Calculated properties

We ran r2SCAN meta-GGA on a Ni atom occupying a Mg lattice site in MgO (charge +2) and found that its isotropic on-site force constant of Ni is 29.4 eV/Å². When a Pt atom occupying a Ga lattice site in beta-Ga₂O₃ (in its lowest form at each charge) is calculated with HSE06 hybrid DFT (remark: not checked against measurements), the minimum eigenvalue of the elastic dipole tensor P(q = -1), electron chemical potential at the VBM (positive for a defect that expands the host) is 6.3 eV, the second-largest principal value of the elastic dipole tensor Pij at q = -1 with the Fermi level at the valence band edge (positive sign for expansion) is 9.0 eV and the maximum principal elastic dipole, charge -1, EF − E_VBM = 0 (positive for expansion) is 17.7 eV. When Mg-substituted polar orthorhombic ZrO₂ with Mg on 3.12% of cation sites and 1.56% of the O sites vacant to compensate it ((111) film at -1% biaxial strain, one quasi-random Zr31MgO63 cell, uniform polarization reversal with oxygen crossing the cation planes, through Pbcm) is calculated with GGA-PBEsol (remark: the same calculation in r2SCAN+rVV10 missed its lab check; real films switch at far lower fields), the theoretical intrinsic coercivity from the steepest slope of the polarization-reversal path, forward is 14.1 MV/cm and the intrinsic Ec from the steepest slope of the path (backward) is 14.0 MV/cm. When the chromium–molybdenum neutral-atom pair in isolation (lowest electronic state found, positive if the Mo end is positive) is calculated with scalar-relativistic r²SCAN, the electric dipole moment μ(r = 2 Å) is -0.14 D. We ran LAK on r²SCAN geometries on an O atom (bonded to 2 Ga and 1 Zn at 1.83 to 1.95 Å) in amorphous Ga-Zn oxide (Ga:Zn = 2:1) (defect-free, quenched sample 1) (remark: such values missed their lab check; a learned potential made the glass) and found that its ¹⁷O quadrupole coupling constant (C_Q) is 5.11 MHz. When a supported Pd_5 cluster on bare m-HfO₂(1̄11) (lowest form found, unreacted with the surface) is calculated with r²SCAN+rVV10 (remark: this method missed its lab check), the average adatom–adatom binding energy per atom of the cluster, isolated-adatom reference (positive = attractive) is 0.72 eV, the single-atom removal energy, referenced to an isolated adatom on the surface is 1.10 eV, the per-atom atomisation energy of the adsorbed cluster into gas-phase atoms, leaving the clean slab is 3.10 eV and the E_frag (3 + 2 atoms, fragments adsorbed) is 2.07 eV. When a Si atom (bonded to 2 O at 1.66 to 1.73 Å and 3 Mo at 2.38 to 2.97 Å; 2.0 Å into the amorphous SiO2 from the electrode's outer plane) in a stack of Mo(110)/a-SiO₂/Mo(110) stack with 1.8 extra O atoms per nm² is calculated with PBEsol ΔSCF on r²SCAN geometries (remark: atoms' shifts narrowly missed their lab check; one small model of the interface; the stack has a lower, rebuilt form; the shift's zero is unsure by a few tenths of an eV; the frozen core made Si's shifts 12% too large in test molecules), the Si 2p BE shift (reference: mean peak position in amorphous SiO₂, 3–5.5 Å from the metal) is -2.48 eV, the Si 2p BE shift excluding final-state screening, referenced to the mean line of the amorphous SiO₂ region 3 to 5.5 Å from the metal is -0.50 eV and the electronic relaxation contribution to the Si 2p BE shift vs. the average over silicon atoms 3 to 5.5 Å from the metal in amorphous SiO₂ is -1.98 eV. When In-substituted polar orthorhombic HfO₂ with In on 6.25% of cation sites and 1.56% of the O sites vacant to compensate it (stress-free, one quasi-random Hf30In2O63 cell, single domain, axis 1 the long one and 3 along the polarization as counted from fluorite) is calculated with GGA-PBEsol (remark: not checked against measurements), the elastic tensor component C44 is 85 GPa, the elastic tensor component C55 is 83 GPa and the elastic tensor component C66 is 117 GPa. When an In atom (bonded to 6 O; 3.96 Å from the defect) at an O vacancy holding one H (charge -1; as H on metal; the missing O was bonded to 2 In and 1 Ga; nearest metals In at 1.9 Å, Ga at 2.1 Å, In at 2.3 Å, Zn at 2.7 Å and Zn at 3.2 Å) in non-crystalline In–Ga–Zn oxide with [In]:[Ga]:[Zn] = 2:1:1 is calculated with r2SCAN meta-GGA (remark: not checked against measurements; a learned potential made the glass; it may ionize in a larger cell; metals trap two of the electrons, and in HSE06 such forms are almost never as stable as charge +1; without the cell's charged background, about 0.2 eV higher per unit of positive charge; with the core hole its sign may differ), the initial-state In 1s core-level binding energy shift relative to the In average in the defect-free film is -0.90 eV and the initial-state In 1s core-level binding energy shift relative to the same atom in the defect-free structure is -0.03 eV. When a P-vacancy complex in Ge (at the measured lattice, charge -3, atom: Ge with 5 Ge at 2.50 to 3.22 Å, 2.0 Å from the defect) is calculated with HSE06 ΔSCF on r²SCAN geometries (remark: such values missed their lab check; one k-point can split like atoms by about 0.3 eV), the Ge 2p XPS chemical shift relative to the defect-free host is -1.24 eV. We ran HSE06 on r²SCAN geometries on an In atom (bonded to 6 O at 2.02 to 2.37 Å) in non-crystalline In–Ga–Zn oxide with [In]:[Ga]:[Zn] = 1:3:6 (defect-free, quenched sample 3) (remark: such values missed their lab check, which had only other elements; a learned potential made the glass) and found that its ¹¹⁵In quadrupole coupling C_Q (eQV_zz/h) is -315 MHz. We ran r²SCAN+rVV10 on wurtzite Al0.75Sc0.25N with Ga on 16.7% of the cation sites ((0001) film at +2% biaxial strain, one quasi-random Al28Sc12Ga8N48 cell) and found that its CN_eff(N) is 3.8 and its mean interatomic distance from N to its bonded neighbors is 1.955 Å. When the 24 Ga atoms in underdense amorphous InGaZnO₄ of density 5.53 g/cm³ (defect-free, quenched sample 8) is calculated with r2SCAN meta-GGA (remark: such values missed their lab check; a learned potential made the glass), the mean absolute ⁷¹Ga quadrupolar coupling constant C_Q over all sites is 16.1 MHz, the magnitude of the ⁷¹Ga quadrupole coupling constant C_Q averaged over the 20 atoms with 4 O nearest neighbors is 16.0 MHz and the magnitude of the ⁷¹Ga quadrupole coupling constant C_Q averaged over the 4 atoms with 5 O nearest neighbors is 17.0 MHz. When a Si atom (bonded to 3 Si at 2.35 to 2.39 Å; 3.7 Å from the defect's centre; 8.9 Å into the Si from the interface) at a Si vacancy (charge -2; 8.8 Å into the Si from the interface) in a stack of Si(001) with an overlayer of SiO₂ (model 3) is calculated with r²SCAN ΔSCF on HSE06 geometries (remark: atoms' shifts narrowly missed their lab check; one small model of the interface; the carrier is trapped on other atoms nearby; the frozen core made Si's shifts 12% too large in test molecules; not converged with the cell's size), the Si 2p BE shift (zero at the mean line inside defect-free Si) is -1.34 eV. When gaseous BCl3(OH2)⁻ (doublet, in loosely held pieces, anion of: aquatrichloroboron) is calculated with ωB97X-D3(BJ), the ZPE is 0.605 eV, the lowest harmonic wavenumber ν̃_min is 57 cm⁻¹ and the highest harmonic vibrational frequency is 3899 cm⁻¹. We ran RPBE on the Σ = 33 (714)[112̄] symmetrical tilt GB in CsCl-type IrAl (remark: not checked against measurements) and found that its work of separation (W_sep) is 2.65 J/m². When an In atom (bonded to 5 O at 2.05 to 2.60 Å) in amorphous In-Ga-O with In:Ga = 2:1 (defect-free, quenched sample 2) is calculated with HSE06 on r²SCAN geometries (remark: such values missed their lab check, which had only other elements; a learned potential made the glass), the ¹¹⁵In quadrupole coupling C_Q (eQV_zz/h) is 193 MHz. We ran B2GP-PLYP-D3(BJ)//ωB97X-D3(BJ) on the gas-phase ion-pair formation e⁻ + GeCl3(acac) → GeCl2(acac)⁺ + Cl⁻ + e⁻ (acac: acetylacetonato) (remark: not checked against measurements) and found that its thermochemical reaction threshold ΔE(0 K) is 5.80 eV. When an In atom (bonded to 6 O at 2.09 to 2.33 Å) in amorphous In-Ga-O with In:Ga = 3:1 (defect-free, quenched sample 1) is calculated with r²SCAN with semicore states (remark: such values missed their lab check, which had only other elements; a learned potential made the glass; the sign means little, as η is near 1), the ¹¹⁵In quadrupole coupling C_Q (eQV_zz/h) is 245 MHz. When the polar dissociation of an isolated FeOBr molecule to FeO⁺ and Br⁻ by electron impact is calculated with ωB97M-V//ωB97X-D3(BJ) (remark: not checked against measurements), the thermochemical reaction threshold ΔE(0 K) is 8.73 eV. When NHNH* → NHN* + H* on Ir(211) is calculated with r²SCAN+rVV10//rev-vdW-DF2 (remark: not checked against measurements), the reaction energy for separately adsorbed reactants and products is -0.17 eV. We ran transition-state theory on rev-vdW-DF2//r²SCAN+rVV10 on the reaction Ru(dmbd)(CO)3 → Ru(dmbd)(CO)2* + CO* (dissociative adsorption; dmbd = 2,3-dimethylbutadiene) on Ru(0001), with a quarter layer of O in hcp hollows (2×2) (1.01 nm² cell) (remark: r2SCAN+rVV10 missed its lab check on barriers) and found that its log10 k (s⁻¹) for barrier crossing from the adsorbed state, 100 °C is 5.0, its log10 k (s⁻¹) for barrier crossing from the adsorbed state, 200 °C is 6.9, its log10 k (s⁻¹) for barrier crossing from the adsorbed state, 300 °C is 8.1 and its log10 k (s⁻¹) for barrier crossing from the adsorbed state, 400 °C is 8.9. We ran rev-vdW-DF2 on the cyclic surface species cyclo[CH₂CH₂CH₂CH₂CH] on the mixed cobalt/silicon-terminated CoSi₂(110) face (remark: this method missed its lab check) and found that its E_f (vs. CH₄(g), H₂(g)) is 3.28 eV. When Gd-substituted polar orthorhombic ZrO₂ with Gd on 6.25% of cation sites and 1.56% of the O sites vacant to compensate it ((111) film at +2% biaxial strain, one quasi-random Zr30Gd2O63 cell, uniform polarization reversal with the polar and spacer layers swapping roles) is calculated with DFT-LDA (remark: the same calculation in r2SCAN+rVV10 missed its lab check; real films switch at far lower fields), the theoretical intrinsic coercivity from the steepest slope of the polarization-reversal path, forward is 4.7 MV/cm and the intrinsic Ec from the steepest slope of the path (backward) is 4.0 MV/cm. We ran r²SCAN+rVV10 on single Zn atom on freestanding pristine monolayer MoSe₂ in the 1H phase (where it lands, in a periodic sheet of 81 atoms) and found that its highest occupied eigenvalue aligned to the electrostatic vacuum potential on the atom's side is -5.61 eV and its lowest unoccupied level relative to vacuum on the atom side is -4.04 eV. When Au_5 cluster on the clean TaC(100) surface (lowest heaped or upright form) is calculated with r²SCAN+rVV10, the smallest Au-Au separation within the cluster is 2.63 Å, the shortest bond length to surface C is 2.29 Å, the Bader net charge on the supported cluster (positive = electron-deficient) is -1.09 e, the net Hirshfeld spin moment of the cluster is 0.0 μB and the metal–support adhesion energy of the whole cluster, with the free cluster held in its adsorbed shape (positive if bound) is 8.44 eV. When the gas-phase dissociative electron attachment e⁻ + ZnH(SiMe3) → Zn(SiMe3) + H⁻ is calculated with ωB97M-V//ωB97X-D3(BJ) (remark: not checked against measurements), the thermochemical reaction threshold ΔE(0 K) is 2.47 eV. We ran r2SCAN meta-GGA on SiGe:Bi (F-43m, N_Bi = 8.7×10²⁰ cm⁻³, 3.7% of Ge sites) (ordered alloy, periodic array of neutral dopants, at the undoped r2SCAN lattice, no spin-orbit coupling) (remark: not checked against measurements) and found that its ratio of doped to pristine band group velocity at the Fermi level, with supercell folding corrected for is 1, its Bloch character of the unfolded band at the Fermi energy is 94 %, its projection of the band onto Bi atoms at the Fermi surface is 5.3 % and its site-projected band weight at the Fermi surface (replaced atom, before doping) is 2.0 %. We ran r2SCAN meta-GGA on C54 TiSi2(001) with 8.3 C atoms per nm², deposited at random and annealed (mean of 2 samples, 157 Å² surface cell, with a the shortest axis and c the longest) (remark: not checked against measurements; the bare face reconstructs in this cell) and found that its fraction of reflected electrons with conserved in-plane wavevector is 0.27 and its interband reflection probability of electrons is 0.56. When wurtzite-structure GaN with 33.3% of its cation sites occupied by In ((0001) film at -2% biaxial strain, one quasi-random Ga32In16N48 cell) is calculated with r²SCAN+rVV10 (remark: not checked against measurements), the static relative permittivity εr normal to c at constant strain is 10.17 and the εzz (static, z ∥ c) at constant strain is 11.53. When *CH₃CHC(O)CHCHCCH + *O → *CH₂CHC(O)CHCHCCH + *OH on Mo(110) is calculated with harmonic transition-state theory on r²SCAN+rVV10//rev-vdW-DF2 (remark: the same calculation in rev-vdW-DF2 missed its lab check on barriers), the log10 of the forward rate constant in site⁻¹ s⁻¹ at 200 °C and unit coverages is -1.9, the log10 of the forward rate constant in site⁻¹ s⁻¹ at 300 °C and unit coverages is 0.6, the log10 of the forward rate constant in site⁻¹ s⁻¹ at 400 °C and unit coverages is 2.4 and the log10 of the backward rate constant in site⁻¹ s⁻¹ at 300 °C and unit coverages is 5.0. When anatase TiO2 with 1 Ba for Ti and 1 O vacancy in 8 formula units (lowest arrangement found, stress-free, space group Cm, the ideal anatase cell's axes a ≤ b) is calculated with DFT-LDA (remark: the same calculation in r2SCAN+rVV10 missed its lab check; the anatase cell is probably only metastable; the anatase cell is partly reconstructed; functionals give different space groups; the cell is polar, so this may be a frozen ferroelectric's response), the ω_soft (E ∥ a) is 109 cm⁻¹, the soft-mode frequency ωs in the b direction is 151 cm⁻¹, the soft-mode frequency along the c axis is 344 cm⁻¹, the fractional soft-mode contribution to ε_ion along a is 0.25, the soft-mode fraction of the ionic dielectric tensor component ε_ion,bb is 0.21 and the soft-mode fraction of the ionic dielectric tensor component ε_ion,cc is 0.13.